Simulation summary

PBEsol on HSE06 geometries gives Al on Si's site next to Zn on Si's site in diamond cubic Si (Fd-3m) (charge 0, spin 1/2, about Cs symmetry, nucleus: Si with 3 Si at 2.32 to 2.37 Å and 1 Zn at 2.39 Å, with the most spin, mean of 2 alike) (remark: the cell is far too small for this state) a local spin population from Voronoi analysis of 0.076 electrons.
PBEsol on HSE06 geometries predicts that a missing C atom complexed with a missing Si atom in 4H-silicon carbide (P63mc, no. 186) (4H polytype, charge -3, spin 1/2, on the hexagonal site of C and the quasi-cubic site of Si, about Cs symmetry, nucleus: Si with 4 C at 1.87 to 1.90 Å, 6.2 Å from the atom with the most spin, mean of 2 alike) has a local spin population from Voronoi analysis of 0.011 electrons.